{"formula": "the gas-phase dissociative electron attachment e⁻ + InCl2(NEt2) → InCl2⁻ + NEt2", "xc": "ωB97M-V//ωB97X-D3(BJ)", "remark": "not checked against measurements", "E_th (thermochemical, 0 K) [eV]": -0.93}
{"formula": "aqueous [Pd(OH)(H2O)3]⁺", "case": "square planar, singlet", "xc": "ωB97M-V/SMD//B3LYP-D4 with no outer waters", "partial charge on Pd from IAO population analysis [e]": 1.02, "IAO partial charge of the OH ligand [e]": -0.56, "average net charge per water ligand from IAO population analysis [e]": 0.18, "max q_IAO(H) [e]": 0.450}
{"formula": "Sn in place of one Mo atom 2.3 Å below the stepped Mo(321) surface", "xc": "RPBE on rescaled rev-vdW-DF2 geometries", "remark": "the same calculation in rev-vdW-DF2 missed its lab check on pure metals", "energy to substitute tin for molybdenum, with solid α-tin and solid molybdenum as reservoirs [eV]": 1.05, "impurity segregation energy, E(this site) − E(same site type 4.0 Å deep) [eV]": 0.22}
{"formula": "amorphous mixed oxide of indium, gallium and zinc in the atomic proportions 1:3:6", "case": "Zn atom (bonded to 4 O at 1.92 to 2.07 Å), quenched structure 4, no defects", "xc": "LAK on r2SCAN geometries", "remark": "such values missed their lab check; a learned potential made the glass", "C_Q(⁶⁷Zn) [MHz]": 19.1}
{"formula": "OH-terminated amorphous SiO2 (4.1 OH nm⁻²)", "case": "etch step (*O)SiCl3 + HCl(g) + H2O(g) → *OH + H2O(g) + SiCl4(g) (HCl breaking the last Si-O back bond, with H2O as the proton's relay; once the site has reacted with 2 HCl), attack on the 1.61 Å bond of the Si with pre-reaction bonds to O (1.61 Å) and Cl (2.01, 2.03, 2.04 Å), in a cell of 1.45 nm²", "xc": "r2SCAN+rVV10", "remark": "one patch of a glass that a learned potential made; one site of one small amorphous model; the surface is metastable, as it has a lower form", "E_HOMO (slab, before reaction, vs. vacuum) [eV]": -8.06, "E_LUMO (slab, before reaction, vs. vacuum) [eV]": -1.65, "E_HOMO of the reacted slab (E_vac = 0, any gas product removed) [eV]": -7.99, "slab LUMO energy vs. vacuum after reaction, with any gas-phase product removed [eV]": -1.54}
{"formula": "amorphous mixed oxide of indium, gallium and zinc in the atomic proportions 10:1:1", "case": "In atom (with a share of the trapped electrons; neighbours O at 2.08, 2.13, 2.20 and 2.24 Å; nearest metal Zn at 2.85 Å; 2.09 Å from the defect) at an O vacancy (charge 0; the missing O was bonded to 3 In; nearest metals In at 2.0 Å, In at 2.1 Å, In at 2.3 Å, In at 2.9 Å and Zn at 3.2 Å)", "xc": "LAK ΔSCF on r2SCAN geometries", "remark": "not checked against measurements; a learned potential made the glass; it may ionize in a larger cell", "In 3d core-level binding energy shift relative to the In average in the defect-free film [eV]": -0.19}
{"formula": "WC", "sg": "P-6m2", "case": "interstitial Ru", "xc": "r2SCAN", "remark": "not checked against measurements", "dissolution energy of Ru, referenced to bulk Ru [eV]": 10.93}
{"formula": "fluorine substituting for oxygen in amorphous indium gallium oxide with In:Ga = 2:1", "case": "for E_F at the conduction band minimum and ½F2 and ½O2 reservoirs, at the oxygen site formerly bound to gallium at 1.92 and 1.94 Å and indium at 2.06 Å", "xc": "r2SCAN", "remark": "a learned potential made the glass; not checked against measurements; one site in one model; includes a lasting rearrangement of the glass", "E_form, charge state +1 [eV]": -1.98}
{"formula": "wurtzite-structure GaN with 41.7% of its cation sites occupied by Y", "case": "zero stress, one Ga28Y20N48 SQS supercell, coherent switching path through the planar layered-hexagonal structure", "xc": "PBEsol", "P_s along c (ΔP/2) [μC/cm2]": 99.7}
{"formula": "monoclinic hafnium oxide", "sg": "P21/c", "case": "lithium-on-hafnium substitution (Li_Hf), total magnetic moment 2 μB for q = +1 and 1 μB for q = 0", "xc": "r2SCAN", "remark": "the same atoms are lower as another defect; one charge would lose its carrier to a band; such values missed their lab check", "effective phonon energy ħΩ in charge state +1, along the +1/0 configuration coordinate [meV]": 25, "Franck–Condon shift d_FC in charge state 0, from the geometry of charge state +1 [eV]": 1.04, "Huang–Rhys factor S for relaxation in charge state 0 from the geometry of charge state +1": 24, "effective phonon energy ħΩ in charge state 0, along the +1/0 configuration coordinate [meV]": 37, "emission FWHM at 0 K for electron capture in charge state +1 [eV]": 0.52}
{"formula": "Si3Ge (P-4m2) at a substitutional Al doping level of 1.5×10²¹/cm³ (4.17% of Si positions)", "case": "ordered alloy, periodic array of neutral dopants, site beside 2 Si and 2 Ge, at the undoped r2SCAN lattice, site symmetry mm2, no spin-orbit coupling", "xc": "r2SCAN", "remark": "the same calculation in HSE06 missed its lab check; another form is close in energy, and other methods may prefer it", "calculated ΔE_g (undoped host, same hole density, jellium background) [eV]": 0.032, "hole optical mass in the jellium-doped pure host at equal carrier density [m0]": 0.376, "unscreened plasma energy of the undoped host at the same hole concentration with a jellium background [eV]": 2.35}
{"formula": "diamond cubic Si", "sg": "Fd-3m", "case": "As on Si's site next to Se on Si's site, charge +1, atom: Si with 3 Si at 2.33 to 2.35 Å and 1 Se at 2.39 Å, 2.4 Å from the defect", "xc": "r2SCAN ΔSCF", "remark": "such values missed their lab check; one k-point can split like atoms by about 0.3 eV; the frozen core may make Si's shifts 10 to 20% too large", "Si 2p core-level shift relative to the perfect crystal [eV]": 1.03, "initial-state contribution to the Si 2p core-level shift relative to the perfect crystal [eV]": 1.06, "final-state term of the Si 2p CLS (referenced to the defect-free bulk) [eV]": -0.03}
{"formula": "beta-silicon nitride", "sg": "P63/m", "case": "oxygen in an interstitial position (O_i), charge -1, spin 1/2, about Cs symmetry, nucleus: N with 3 Si at 1.72 to 1.79 Å, 2.18 Å from the atom with the most spin", "xc": "HSE06", "remark": "this charge is never the stable one", "¹⁴N HFC principal value A_ii (lowest in magnitude) [MHz]": -0.04, "intermediate-magnitude principal value of the ¹⁴N hyperfine tensor [MHz]": 0.09, "¹⁴N HFC tensor principal value of greatest magnitude [MHz]": 32.5, "core-polarization contribution to the ¹⁴N isotropic hyperfine coupling constant [MHz]": -10.7}
{"formula": "neutral He atom interacting with a neutral Cr atom in vacuum", "case": "lowest state found, positive when the dipole vector (− to +) points toward Cr", "xc": "scalar-relativistic r2SCAN", "dipole moment function μ(R) at R = 0.05 Å [D]": 0.59, "dipole moment function μ(R) at R = 0.07 Å [D]": 0.75, "dipole moment function μ(R) at R = 0.1 Å [D]": 0.73, "dipole moment function μ(R) at R = 0.125 Å [D]": 0.65, "dipole moment function μ(R) at R = 0.15 Å [D]": 0.60, "dipole moment function μ(R) at R = 0.2 Å [D]": 0.31}
{"formula": "clean (10-10) facet of wurtzite-structure ZnO", "case": "top Zn atom (originally bonded to 3 O) carrying 2 CF3COO (the surface has 2 H on its O atoms), 1.34 nm² surface cell", "xc": "r2SCAN+rVV10", "remark": "a state may be metastable", "Bader charge of the Zn atom [e]": 1.37, "total net charge on the ligands (Bader) [e]": -1.53, "outward displacement of the Zn atom [Å]": 0.56, "shortest Zn–surface bond length [Å]": 1.98, "number of remaining Zn–surface bonds": 3}
{"formula": "gas-phase reaction GeMe4 + H2S → GeMe3(SH) + CH4", "xc": "transition-state theory on r2SCAN-D4//PBE0-D3(BJ)", "remark": "not checked against measurements; the barrier from the reactants' complex may be much higher", "log10 of the reaction frequency per molecule (s⁻¹) in 100 Pa of co-reactant at 200 °C": -17.4, "log10 of the reaction frequency per molecule (s⁻¹) in 100 Pa of co-reactant at 300 °C": -13.7, "log10 of the reaction frequency per molecule (s⁻¹) in 100 Pa of co-reactant at 400 °C": -11.1}
{"formula": "titanium nitride", "sg": "Fm-3m", "case": "interstitial boron (B_i) diffusion, highest-energy TS for 3D migration, B neighbors: 2 N", "xc": "r2SCAN", "vibrational quantum of B for the lower of two modes orthogonal to the reaction coordinate (rigid host) [meV]": 102, "upper local-mode energy ħω_⊥ of boron transverse to the path (frozen host) [meV]": 152}
{"formula": "AlH2Cp adsorbed on Al-terminated γ-TiAl(110)", "xc": "RPBE//rev-vdW-DF2", "remark": "the same calculation in rev-vdW-DF2 missed its lab check; a bond is so stretched that an adsorbate may be little more than its pieces; some starts fell apart, so it may be short-lived", "formation energy (against AlH2Cp(g)) [eV]": -1.33, "formation energy, ΔE_form, using solid Al, CH4 gas and H2 gas as references [eV]": 5.83}
{"formula": "wurtzite indium nitride", "sg": "P63mc", "case": "titanium in an interstitial position (Ti_i), Ti chemical potential of -3.77 eV relative to its elemental reference", "xc": "r2SCAN with HSE06 band edges", "remark": "an unsure finite-size correction; a lower state may be missing; not checked against measurements", "defect formation energy of the +4 charge state for E_F at the valence band edge [eV]": -0.04, "defect formation energy at mid-gap [eV]": 1.32}
{"formula": "gas-phase ion-pair formation e⁻ + PH2(OtBu) → PH2⁻ + OtBu⁺ (rearranged) + e⁻", "xc": "PBE0-D3(BJ)//ωB97X-D3(BJ)", "remark": "not checked against measurements", "E_th (thermochemical, 0 K) [eV]": 7.95}
{"formula": "CH3CH2CH3 adsorbed on Si-terminated PtSi(011) (axes b < a < c)", "xc": "detailed balance with unit sticking on optB88-vdW//rev-vdW-DF2", "remark": "the same calculation in rev-vdW-DF2 missed its lab check on binding energies", "log10(k_des/s⁻¹) at 200 °C": 11.1, "log10(k_des/s⁻¹) at 300 °C": 11.7, "log10(k_des/s⁻¹) at 400 °C": 12.1}
{"formula": "SiGe oxide etching by OH⁻(aq) (cluster Ge(OH)2F-OSiH3, Ge-O bond broken)", "case": "microsolvated by 3 extra waters, 1 mol/L etchant, associative route", "xc": "PBE0-D3(BJ)/SMD//B3LYP-D4", "remark": "this method missed its lab check", "maximum Gibbs energy rise from the reactants or any minimum to a later transition state at 25 °C [kJ mol⁻¹]": 43.8, "log10 of the Eyring rate constant per bond (s⁻¹) at 25 °C and 1 M etchant": 5.1}
{"formula": "clean Co(0001) single-crystal surface", "case": "ordered monolayer of the phosphonic acid C4H11O3P (R-PO(OH)2 → RPO3H* + ½ H2, R = butyl), coverage 4.76 molecules nm⁻², 1 per surface cell", "xc": "optB88-vdW on rev-vdW-DF2 geometries", "remark": "not checked against measurements", "energy change per molecule on reaction of the gas with the uncoated surface (negative if energy is released) [eV]": -2.24}
{"formula": "neutral B atom interacting with a neutral F atom in vacuum", "case": "lowest electronic state found, unrestricted calculation", "xc": "scalar-relativistic LDA", "remark": "unlike r2SCAN's", "net number of unpaired electrons at 0.25 Å": 0.00}
{"formula": "the gas-phase reaction [InCl2(OAc)]2 → 2 InCl2(OAc)", "xc": "a collision-limit estimate on ωB97M-V//PBE0-D3(BJ)", "remark": "not checked against measurements", "log10 k_∞ (s⁻¹), upper bound, 200 °C": 7.4, "log10 k_∞ (s⁻¹), upper bound, 300 °C": 9.5, "log10 k_∞ (s⁻¹), upper bound, 400 °C": 10.9}
{"formula": "aniline adsorbed on bare Ta(110)", "case": "coverage 0.81 per nm², intact", "xc": "rev-vdW-DF2", "shortest adsorbate–surface C–Ta distance [Å]": 2.33}
{"formula": "free-standing single layer of 1T-ZrS2 with one adsorbed titanium atom", "xc": "HSE06", "remark": "such sites, shapes and spins missed their lab check", "vertical height of Ti above the outermost atomic layer of the monolayer, charge state -2 [Å]": 0.81, "net atomic charge of Ti from Bader analysis, charge state -2 [e]": 1.24}
{"formula": "the gas-phase protolysis AlCl3 + HI → AlCl2I + HCl", "xc": "transition-state theory with Eckart tunneling on ωB97M-V//ωB97X-D3(BJ)", "remark": "this method missed its lab check on rates", "decadic logarithm of the reaction rate constant in cm³ per molecule per second at 100 °C in the high-pressure limit": -14.1, "decadic logarithm of the reaction rate constant in cm³ per molecule per second at 200 °C in the high-pressure limit": -13.8, "decadic logarithm of the reaction rate constant in cm³ per molecule per second at 300 °C in the high-pressure limit": -13.6, "decadic logarithm of the reaction rate constant in cm³ per molecule per second at 400 °C in the high-pressure limit": -13.5}
{"formula": "Ni→Al substitution (Ni in place of Al) at the Σ3 (112)[1-10] symmetric tilt GB in CsCl-structure NiAl", "case": "replacing Al at a distance of 3.6 Å from the grain-boundary plane, 0.80 nm² per antisite atom", "xc": "r2SCAN", "remark": "not checked against measurements", "segregation energy from substitutional solution in the NiAl bulk (negative when the solute is bound) [eV]": -0.05}
{"formula": "gas-phase dissociation InMe(CF3) → In(CF3) + CH3", "xc": "PBE0-D3(BJ)//ωB97X-D3(BJ)", "remark": "not checked against measurements", "ΔE_diss(0 K) [eV]": 0.99}
{"formula": "TiSi2", "sg": "Fddd", "case": "Cl trapped at a vacancy of Ti, Cl next to 4 Ti and 6 Si, one Si atom moved from its own site to a site of Ti, including the vacancy's formation, Cl taken from Cl2 gas, removed Ti referred to the pure element", "xc": "RPBE on rescaled r2SCAN geometries", "remark": "not checked against measurements", "heat of solution without zero-point correction [eV]": 5.02, "ZPE-corrected solution energy (ZPE from r2SCAN) [eV]": 5.05}
{"formula": "hafnon (hafnium silicate)", "case": "germanium-on-silicon substitution (Ge_Si)", "xc": "DD-RSH-CAM", "charge-state transition level (2−/0) referenced to the VBM [eV]": 7.43, "charge-state transition level (2−/0) under the CBM [eV]": 1.44}